- Cu2CsF4 (I41/a): HSE06 sizes of the largest moments within atomic spheres (Cu) 0.42 μB
- PbFe2I8 (C2/m): HSE06 sizes of the largest moments within atomic spheres (Fe) 3.86 μB, sizes of the largest moments within atomic spheres (I) 0.15 μB
- RhCdLa2O6 (P21/c): HSE06 sizes of the largest moments within atomic spheres (Rh) 0.59 μB
- FeAgK2F6 (R-3): HSE06 sizes of the largest moments within atomic spheres (Fe) 4.11 μB